rev-vdW-DF2 run on (0001)-oriented β-Si₃N₄ with 6.0 NH₂ and 6.0 NH surface species per nm², band of the antisymmetric N-H stretch of weakly hydrogen-bonded NH2 bonded to Hf and Si (one mode per cell) at the reacting site before the step N-Hf(NH2)(NEtMe)2* + NH3 → N-Hf(NH2)2(NEtMe)* + HNEtMe (earlier: Hf(NEtMe)4 binds at N-H and loses NEtMe as HNEtMe, then NH3 replaces the grafted group's NEtMe with NH2, releasing HNEtMe), 1.5 nm² per periodic cell (remark: such values missed their lab check in r2SCAN+rVV10) finished: wave number (harmonic) = 3421 1/cm
r²SCAN run on GaN, Be_Ga–B_Ga, charge 0, Cs symmetry, local vibrational mode: the 7th highest of 11, in a phonon gap (remark: its lab check passed, but had no case like this) finished: wave number within the harmonic approximation = 452 1/cm, harmonic local-mode frequency with boron-10 substituted for the defect's boron-11 atom = 456 1/cm
PBEsol run on hydroxylated α-Al₂O₃(0001) (15.3 bridging OH/nm²), band of the bend of OH bonded to two Al (the 2nd highest in wavenumber of 3 such; 3 modes per cell) at the reacting site after the step Ru(chd)(CO)3 → Ru(chd)(CO)2* + CO (chd = 1,3-cyclohexadiene), 1.4 nm² per periodic cell (remark: such values missed their lab check in r2SCAN+rVV10; the product may have lower forms; less sure, as it couples to atoms that were held) finished: intensity-weighted ⟨ν̃_harm⟩ = 786 1/cm
HSE06 at r²SCAN's lattice run on HfZrO4 [Pc], Si on Hf's site next to Ta on Hf's site, polar orthorhombic phase, Hf and Zr in alternate (001) planes, charge +1, C1 symmetry, local vibrational mode: the 3rd highest of 3 (remark: its lab check passed, but had no case like this; may lie within the host's longitudinal optical band) finished: wave number within the harmonic approximation = 845 1/cm
r²SCAN run on C [Fd-3m], Ge on C's site next to interstitial C, charge -1, Cs symmetry, local vibrational mode: the 5th highest of 5 found about its light atoms, mostly of atoms other than the defect's C (remark: the defect has a further local mode, which wasn't calculated) finished: wave number within the harmonic approximation = 1407 1/cm, harmonic frequency with ¹³C substituted for ¹²C at the defect C atom = 1405 1/cm
rev-vdW-DF2 run on Si(100)-(2×1) with the dangling bond of each dimer atom saturated by H, band of the bend of CH bonded to two C and Ru (mixed with the C-C stretch of CH bonded to two C and Ru; the highest in wavenumber of 6 such; 2 modes per cell) at the reacting site after the step Si-H* + RuCp2 → Si-Ru(C5H5)* + CpH, 1.2 nm² per periodic cell (remark: the product may have lower forms) finished: intensity-weighted ⟨ν̃_harm⟩ = 1392 1/cm
r²SCAN+rVV10 run on OH-covered monoclinic HfO₂(1̄11) (2.3 terminal OH nm⁻², 2.3 bridging OH nm⁻²), band of the scissor of CH2 bonded to C and Si (one mode per cell) at the reacting site after the step O-H* + Si(nPr)Cl3 → O-Si(nPr)Cl2* + HCl, 1.3 nm² per periodic cell (remark: such values missed their lab check in r2SCAN+rVV10; the product may have lower forms) finished: wave number (harmonic) = 1432 1/cm
rev-vdW-DF2 run on Si0.5Ge0.5(100), with OH on each dimer's Si and H on its Ge, on alternate sides of the row, band of the antisymmetric Hf-N stretch of N bonded to two C and Hf (mixed with the rock of CH3 bonded to N; symmetric N-C stretch of CH3 bonded to N; 2 modes per cell) at the reacting site after the step O-H* + Hf(NMe2)4 → O-Hf(NMe2)3* + HNMe2, 1.2 nm² cell (remark: one random arrangement of the alloy; the product may have lower forms) finished: intensity-weighted ⟨ν̃_harm⟩ = 526 1/cm
rev-vdW-DF2 run on clean Ru(0001) surface, band of the symmetric C-H stretch of CH2 bonded to C and three Ru (one mode per cell) at the reacting site before the step Et* → CH2=CH2* + H* (earlier: Et is adsorbed alone), 1.0 nm² per periodic cell (remark: such values missed their lab check in r2SCAN+rVV10) finished: wave number (harmonic) = 2337 1/cm
r²SCAN run on m-ZrO₂, Si_Zr–Hf_Zr, charge 0, C1 symmetry, local vibrational mode: the highest of 3, mainly a stretch of O-Si (remark: its lab check passed, but had no case like this; the structure may be metastable in r2SCAN) finished: wave number within the harmonic approximation = 905 1/cm, harmonic wavenumber for ²⁸Si → ³⁰Si isotopic substitution at the Si atom of the defect = 896 1/cm, harmonic vibrational frequency with ¹⁸O substituted for ¹⁶O at an O site 1.64 Å from the defect Si atom = 879 1/cm
rev-vdW-DF2 run on alpha-cristobalite SiO₂ (101) surface carrying 4.9 × 10¹⁴ single silanols/cm², band of the Mo-O stretch of O bonded to Mo (mixed with the Si-O stretch of O bonded to Mo and Si; the lower in wavenumber of 2 such; one mode per cell) at the reacting site after the step O-MoOCl3* + H → O-MoOCl2* + HCl (earlier: MoOCl4 binds at O-H and loses Cl as HCl), 1.6 nm² per periodic cell (remark: such values missed their lab check in r2SCAN+rVV10; the product may have lower forms) finished: wave number (harmonic) = 975 1/cm
RPBE at r²SCAN's lattice run on 3C-SiC, Hᵢ–Al_Si, 3C polytype, charge 0, Cs symmetry, local vibrational mode: the 2nd highest of 3, a bend or wag of H across its bond to C finished: wave number within the harmonic approximation = 1449 1/cm
r²SCAN+rVV10 run on amorphous InGaZnO₄ surface model (OH coverage = 6.9 nm⁻²), band of the O-H stretch of OH bonded to two Zn (one mode per cell) at the reacting site before the step O-H* + AlMe3 → O-AlMe2* + CH4, 1.2 nm² per periodic cell (remark: such values missed their lab check in r2SCAN+rVV10; one small patch, and a learned potential made the glass) finished: wave number (harmonic) = 3762 1/cm, anharmonicity-corrected wavenumber (Morse model) = 3573 1/cm, harmonic frequency ω of the deuterated analog (D for H) = 2739 1/cm
PBEsol run on hydroxylated hexagonal La2O3(0001), with 10.0 OH per nm², band of the bend of OH bonded to Hf and two La (the highest in wavenumber of 4 such; one mode per cell) at the reacting site after the step O-HfCl3* + H2O → O-HfCl2(OH)* + HCl (earlier: HfCl4 binds at O-H and loses Cl as HCl), 1.2 nm² cell (remark: such values missed their lab check in r2SCAN+rVV10; one of several forms of this termination; the product may have lower forms) finished: wave number (harmonic) = 794 1/cm
r²SCAN+rVV10 run on otherwise Cl-terminated Ge(001)-2×1, band of the antisymmetric deformation of SiH3 bonded to Ge (2 modes per cell) at the reacting site after the step SiH4(g) → SiH3* + H* (at the two atoms of one dimer (bare Ge and bare Ge)), 2.6 nm² per periodic cell (remark: the product may have lower forms) finished: intensity-weighted ⟨ν̃_harm⟩ = 930 1/cm, harmonic frequency ω of the deuterated analog (D for H) = 667 1/cm
HSE06 at r²SCAN's lattice run on C-type Sc₂O₃, Hᵢ–Vac_O, charge +1, C1 symmetry, local vibrational mode: the highest of 3 (remark: the H fills the vacancy) finished: wave number within the harmonic approximation = 1158 1/cm
PBEsol run on clean W(110) surface, band of the antisymmetric C-H stretch of CH3 bonded to C (2 modes per cell) at the reacting site after the step EtSH → SEt* + H* (EtSH dissociates at a bond to H), 1.1 nm² per periodic cell (remark: such values missed their lab check in r2SCAN+rVV10; the product may have lower forms) finished: intensity-weighted ⟨ν̃_harm⟩ = 3028 1/cm
HSE06 run on 2H-WS₂, Vac_W–C_S, 2H polytype, at the measured lattice, charge -2, C1 symmetry, local vibrational mode: the 2nd highest of 4 finished: wave number within the harmonic approximation = 791 1/cm
rev-vdW-DF2 run on clean Mo(110) surface, band of the symmetric Mo-Si stretch of SiH bonded to three Mo (one mode per cell) at the reacting site after the step SiH4 → SiH3* + H*, 1.1 nm² per periodic cell (remark: such values missed their lab check in r2SCAN+rVV10; the product may have lower forms) finished: wave number (harmonic) = 359 1/cm
r²SCAN+rVV10 run on bare Ir(111), band of the symmetric C-H stretch of CH2 bonded to C and Zn (one mode per cell) at the reacting site after the step ZnEt2 → ZnEt* + Et*, 1.0 nm² cell (remark: such values missed their lab check in r2SCAN+rVV10; noisy force constants; the product may have lower forms) finished: wave number (harmonic) = 3019 1/cm, anharmonicity-corrected wavenumber (Morse model) = 2887 1/cm, harmonic frequency ω of the deuterated analog (D for H) = 2192 1/cm
RPBE at r²SCAN's lattice run on GaAs, Cu_Ga–B_Ga, charge -1, Cs symmetry, local vibrational mode: the highest of 3 finished: ω_harm (64-site cell, 1 k-point) = 549 1/cm
PBEsol at r²SCAN's lattice run on rhombohedral LaAlO₃ [R3̄c, No. 167], Vac_Al–Si_Al, charge -2, C1 symmetry, local vibrational mode: the only one (remark: its lab check passed, but had no case like this; may lie within the host's longitudinal optical band) finished: wave number within the harmonic approximation = 773 1/cm
r²SCAN run on ZnO, Al_Zn–Ag_Zn, charge 0, C1 symmetry, local vibrational mode: the 3rd highest of 8 (remark: its lab check passed, but had no case like this) finished: wave number within the harmonic approximation = 683 1/cm
PBEsol run on clean Cu(111) surface, band of the symmetric Mo-Cl stretch of Cl bonded to Cu and Mo (one mode per cell) at the reacting site after the step MoOCl4 → MoOCl3* + Cl*, 0.9 nm² per periodic cell (remark: such values missed their lab check in r2SCAN+rVV10; the product may have lower forms) finished: wave number (harmonic) = 316 1/cm